Simulation summary

formula & symmetry & theory & linear thermal expansion coefficient α$_a$ at 300 K [10⁻⁶/K] & b-axis CTE at 300 K [10⁻⁶/K] & linear thermal expansion coefficient along the c axis at 300 K [10⁻⁶/K] & measured \\
\hline
BeSiAsP & Cc & r²SCAN & 5.0 & 5.0 & 4.9 & - \\
CaF2 & Pnma & r²SCAN & 28.0 & 23.0 & 8.1 & CaF2 (Fm-3m): linear thermal expansion coefficient 20 10⁻⁶/K (polycrystal, 298 to 573 K, Irtran 3), linear thermal expansion coefficient 19.5 10⁻⁶/K \\
VSc$_3$O$_6$ & R$\bar{3}$ & r2SCAN+U & 9.2 & 9.2 & 2.5 & - \\
TaSr$_2$N$_3$ & C2/c & r²SCAN & 4.3 & 12.3 & 12.7 & - \\
Ga$_7$ScN$_8$ & Cm & r²SCAN & 3.4 & 3.9 & 3.8 & - \\
YBO3 & Cmcm & r²SCAN & 8.8 & 7.9 & 3.4 & - \\
dicalcium stannate & Pbam & r²SCAN & 9.8 & 10.3 & 8.9 & - \\
hafnium zirconate & P2$_1$ & r²SCAN & 5.4 & 6.6 & 8.5 & - \\
Co$_6$SrO$_{11}$ & P6$_3$/mmc & r2SCAN+U & 5.0 & 5.0 & 13.0 & - \\
Ba$_3$RhC$_3$N$_3$ & P6$_3$/m & r²SCAN & 7.1 & 7.1 & 18.4 & - \\
wurtzite cadmium monosulfide & P6$_3$mc & r2SCAN+rVV10 & 3.2 & 3.2 & 2.3 & linear thermal expansion coefficient 4 10⁻⁶/K (in the basal plane, 298 K), linear thermal expansion coefficient 4 10⁻⁶/K (along c, 293 K) \\
chalcopyrite CuAlS2 & I-42d & r²SCAN & 10.1 & 10.1 & 4.6 & - \\